Computed values

amorphous SiO2 with 1.4 free OH per nm², etch step (*O)2SiF2 + HF(g) + HF(g) → (*O)SiF3 + *OH + HF(g) (HF breaking the Si-O back bond, with a second HF as the proton's relay; once the site has reacted with 1 HF), at the Si that starts bonded to F at 1.58, F at 1.58, O at 1.59 and O at 1.60 Å, whose 1.60 Å bond breaks, 1.45 nm² cell | RPBE//r2SCAN+rVV10 (remark: not checked against measurements; a lower adsorbed state, with the proton already passed, may exist; one patch of a glass that a learned potential made; one site of one small amorphous model; the surface is metastable, as it has a lower form) | co-adsorption energy of the two reactant molecules (negative if bound): -0.35 eV